DFT results

| crystal | symmetry | theory | result |
|---|---|---|---|
| monoclinic ZrO2 | P21/c | DFT (LDA) | ΘD (elastic) 581.5 K |
| GeSi2O6 | C2 | RPBE | theoretical minimum vertical band gap 4.962 eV |